Compound	Symmetry	Functional	Volume [Å³/atom]
CoAg	No. 43	EAM (force field)	14.3
Sb₄N₃F₃	No. 12	DFT (PBE)	16.8